crystal & theory & Ga-F distance (reacting bond in the first reactant) [Å] & Ga-F Mayer bond order (reacting bond in the first reactant) & Hirshfeld charge on the Ga in the first reactant [e] & Al-H distance (reacting bond in the second reactant) [Å] & Al-H Mayer bond order (reacting bond in the second reactant) & Hirshfeld charge on the Al in the second reactant [e] \\
\hline
gas-phase ligand-exchange reaction GaHF$_2$ + AlH$_3$ → GaH$_2$F + AlH$_2$F & ωB97X-D3(BJ) & 1.74 & 1.01 & 0.68 & 1.59 & 0.95 & 0.49 \\